DFT results

Compound & System & Functional & Remark & Result \\
\hline
B3 (zinc blende) Al0.75Sc0.25N with 2.08% of the anion sites substituted by As & stress-free, one quasi-random Al36Sc12N47As cell & r2SCAN+rVV10 & - & mean Al charge state from Bader partitioning, positive for electron loss 2.48 e; mean Sc charge state from Bader partitioning, positive for electron loss 1.87 e; mean N charge state from Bader partitioning, positive for electron loss -2.33 e; mean As charge state from Bader partitioning, positive for electron loss -2.28 e \\
amorphous 1:3:2 indium-gallium-zinc oxide & Ga atom (with a share of the trapped electrons; neighbours O at 1.83, 2.02 and 2.05 Å; nearest metal Zn at 2.37 Å; 1.56 Å from the defect) at an O vacancy holding one H (charge -1; as H on metal; the missing O was bonded to 2 Ga and 1 Zn; nearest metals Ga at 1.6 Å, Zn at 1.7 Å, Ga at 1.9 Å, Ga at 2.9 Å and Zn at 3.4 Å) & r2SCAN & such values missed their lab check; a learned potential made the glass; it may ionize in a larger cell; metals trap two of the electrons, and in HSE06 such forms are almost never as stable as charge +1 & ⁷¹Ga quadrupolar coupling constant C_Q -43.1 MHz; asymmetry parameter η of the electric field gradient tensor 0.17 \\